Hf2SSe2Te (#8), isolated sheet, 2-layer stack | DFT (LDA) | WF 5.17 eV
zinc-blende gallium nitride, (110) slab, 4.8 Å thick film | DFT-PBE | valence band maximum below the vacuum level 5.45 eV [measured: GaN (P63mc): ionisation energy = 7.5 eV (p-type; sum of electron affinity and band gap)]